Simulation summary

| Formula | Space group | System | Theory | Remark | Result |
|---|---|---|---|---|---|
| ScTiCu$_{4}$Al$_{2}$ | P4/mmm, no. 123 | point defect Si$_\text{Al}$ (14-fold site), on 1 of 8 sublattice sites | HSE06 hybrid DFT | doubtful: it includes the strain energy of another functional's geometry | substitution energy 0.4 eV |
| (11-20)-oriented Rb$_{2}$LiAlF$_{6}$ surface | P-3m1, no. 164 | thickness t = 5.9 Å | DFT (PBEsol) | - | ionization energy 7.2 eV |